| Compound | Space group | Case | Method | Remark | Result |
|---|---|---|---|---|---|
| wet-chemical Si-Ge bond oxidation in SiGe (Si(GeH<sub>3</sub>)<sub>3</sub>-GeH<sub>3</sub> cluster) by aqueous H<sub>2</sub>O<sub>2</sub> containing NH<sub>3</sub> | - | 3 further explicit waters, etchant at 1 mol/L, its parts already together, multistep oxidation | r2SCAN-D4/SMD//B3LYP-D4 | this method missed its lab check | ΔG<sub>RC</sub> relative to isolated reactants (T = 25 °C) 28.9 kJ/mol; Gibbs free energy change at 25 °C from the separated reactants to transition state 1 (Si-O bond-forming step) 62.0 kJ/mol; G(adduct intermediate) − G(separated reactants) at 25 °C 54.1 kJ/mol; Gibbs free energy of TS2 (Ge–O bond formation, Si–Ge and O–O bond cleavage) relative to the separated reactants at 25 °C 60.3 kJ/mol; Gibbs free energy change from the separated reactants to the product complex at 25 °C -371.5 kJ/mol |
| first transition state of wet HF etching of the Si-N bond in Si(NH<sub>2</sub>)(OH)<sub>2</sub>-NH<sub>2</sub>, a silicon nitride cluster model, with HCl in the solution | - | 3 further explicit waters, etchant at 1 mol/L, its parts already together, associative path; at this point: Si-F forms and H transfer | B3LYP-D4/C-PCM | - | Si-N bond distance (bond to the leaving group) 1.864 angstrom; magnitude of the imaginary vibrational frequency 216 cm-1; internuclear distance of the nascent Si–F bond 2.249 angstrom; bond angle between the attacking and departing groups 176 ° |
| aqueous Si–N hydrolysis of the Si(OH)<sub>3</sub>-NHSi(NH<sub>2</sub>)<sub>3</sub> cluster model of SiN_x with water as the attacking species | - | 3 further explicit waters, in pure water, an alternative to the lowest path found, associative path | LC-ωPBE-D3(BJ)/SMD//B3LYP-D4 | this method missed its lab check; ωB97M-V's Si-N barriers are far below those from measured etch rates | ΔG‡(25 °C, largest rise from reactants or any earlier minimum) 76.2 kJ/mol |
| a-SrTiO<sub>3</sub> | - | reaction Sr-O + H2 → Sr-H + H-O of one molecule with one Sr-O bond, at one 2.36 Å bond picked as typical, with the attacked Sr bonded to 8 O, and the leaving O to 1 Ti and 3 Sr at angles of 102°, 110° and 118° to the bond | r2SCAN+rVV10 | a learned potential made the glass | calculated gamma-point energy gap of the simulation cell before exposure to the molecule 3.48 eV; calculated supercell band gap at Γ with the unreacted molecule nearby 3.47 eV |
| amorphous GeSe2 | - | one HCl molecule, at one cell's lowest site, centred 1.82 Å from the nearest atom of the undisturbed glass, closest contact H to Se 2.30 Å | r2SCAN on r2SCAN+rVV10 geometries | not checked against measurements; a learned potential made the glass; counted from a lower form of the glass | solution energy (relative to the free gas, negative if bound) -0.18 eV |
| the reaction RuF* → Ru* + F* on Al/Ru-terminated RuAl(110) | - | - | r2SCAN+rVV10//rev-vdW-DF2 | the same calculation in rev-vdW-DF2 missed its lab check; the saddle has no imaginary mode on a rigid slab; the slab's lower magnetic state isn't used | activation barrier relative to the adsorbed reactant 0.42 eV |
| gaseous MgCpCl | - | name: chloro(cyclopentadienyl)magnesium | PBE0-D3(BJ)//ωB97X-D3(BJ) | not checked against measurements | first vertical ionization energy 9.18 eV; adiabatic IE 8.79 eV; adiabatic EA 0.38 eV; vertical detachment energy of the anion 1.22 eV |
| ordered AlSb<sub>0.5</sub>As<sub>0.5</sub> | P-4m2, #115 | point defect Sn<sub>Sb</sub>, an ordered alloy | r2SCAN+rVV10 | the spin is unsure | unpaired electron count at charge 0 1; unpaired electron count at charge -1 0.0; on-site magnetic moment of Sn in the 0 charge state, integrated over the PAW sphere 0.19 μB |
| clean Al(111) surface | - | band of the torsion of CH3 bonded to N (3 modes per cell) at the reacting site after the step Hf(NMe2)4 → Hf(NMe2)3* + NMe2*, 1.1 nm² cell | r2SCAN+rVV10 | such values missed their lab check in r2SCAN+rVV10; the product may have lower forms | harmonic vibrational frequency of the band's lowest mode 305 cm-1; harmonic frequency ω of the band's highest-frequency mode 348 cm-1 |
| amorphous InGaZnO_x (In/Ga/Zn molar ratio 2/3/1) | - | O atom (of a hydroxyl; neighbours In at 2.23 Å (which has 4 O), In at 2.28 Å (6 O), In at 2.40 Å (6 O); H at 0.978 Å; 0.98 Å from the defect) at an O vacancy holding two H (charge +2; as one H on metal and a hydroxyl; the missing O was bonded to 2 In and 1 Ga; nearest metals Ga at 1.8 Å, In at 2.1 Å, In at 2.5 Å, Ga at 2.9 Å and Zn at 3.1 Å) | r²SCAN | not checked against measurements; a learned potential made the glass; without the cell's charged background, about 0.2 eV higher per unit of positive charge; with the core hole its sign may differ | O 1s binding energy shift in the initial-state approximation, relative to the O mean in the pristine film 0.98 eV; O 1s binding energy shift in the initial-state approximation, relative to the same atom without the defect 1.38 eV |
| gaseous GeCl3I | - | name: trichloroiodogermane | G0W0@ωB97X-D3(BJ)//ωB97X-D3(BJ) | not checked against measurements | IE of occupied level 9, numbered from the top with degenerate levels merged 22.3 eV; IE of occupied level 10, numbered from the top with degenerate levels merged 25.5 eV; IE of occupied level 11, numbered from the top with degenerate levels merged 26.6 eV |
| hydroxylated wurtzite-structure ZnO(10-10) slab with 3.0 on-top OH, 3.0 bridging OH and 3.0 H<sub>2</sub>O per nm² | - | reaction O-H* + AlCl3 → O-AlCl2* + HCl (first ligand exchange), 1.34 nm² cell | r2SCAN+rVV10 | not checked against measurements; other bonds change too | pre-reaction adsorption energy, negative when bound -2.71 eV; energy of reaction between isolated reactants and isolated products -1.81 eV; ΔE<sub>rxn</sub> from the separated reactants to the adsorbed products, prior to desorption -2.15 eV; desorption energy of the volatile product 0.34 eV |
| AlH(CH<sub>3</sub>)<sub>2</sub>* → Al(CH<sub>3</sub>)<sub>2</sub>* + H* on Al/Ni-terminated NiAl(110) with 2.4 acac per nm² | - | 1.64 nm² cell, acac: acetylacetonate | r2SCAN+rVV10//rev-vdW-DF2 | the same calculation in rev-vdW-DF2 missed its lab check on clean surfaces' barriers | TS energy vs. gas-phase reactant -1.87 eV |
| reaction Al(MeCp)* → Al* + (MeCp)* on Al-terminated D023-ZrAl3(110) | - | - | harmonic transition-state theory on optB88-vdW//rev-vdW-DF2 | the same calculation in rev-vdW-DF2 missed its lab check on barriers; DFT didn't follow the whole path | log10 k<sub>f</sub>(200 °C) in s⁻¹ 6.3; log10 k<sub>f</sub>(300 °C) in s⁻¹ 7.4; log10 k<sub>f</sub>(400 °C) in s⁻¹ 8.1; log10 of the backward rate constant in site⁻¹ s⁻¹ at 300 °C and unit coverages 6.4; log10 of the reactive sticking probability at 300 °C 0.0 |
| InGaZnO4 | P2/m | Li on Zn's site next to Li on Zn's site, Ga and Zn ordered in rows, charge -1, spin 1/2, about Cs symmetry, nucleus: Ga with 5 O at 1.88 to 2.12 Å, 1.89 Å from the atom with the most spin | HSE06 | - | ⁶⁹Ga nuclear quadrupole coupling eQV_zz/h -6.58 MHz; electric field gradient asymmetry parameter 0.72; net spin within the atom's Voronoi cell -0.011 electrons; atomic s spin population ρ<sub>s</sub> (PAW sphere) -0.006 electrons; net p-electron spin within the atom's projector augmented-wave sphere -0.011 electrons; atomic d spin population ρ<sub>d</sub> (PAW sphere) 0.001 electrons |
| aqueous cleavage of the Si-C bond of Si(OH)F2-CH2SiH3 (a cluster model of SiC or SiCO) by water (helped by ethylenediamine) | - | 3 further explicit waters, etchant at 1 mol/L, associative path | ωB97M-V/SMD//B3LYP-D4 | this method missed its lab check | ΔG‡(25 °C, largest rise from reactants or any earlier minimum) 131.3 kJ/mol; log10 of the Eyring rate constant per bond (s⁻¹) at 25 °C and 1 M etchant -10.2; per-bond log_10(k<sub>TST</sub>/L mol⁻¹ s⁻¹) at 25 °C in the dilute limit -7.8 |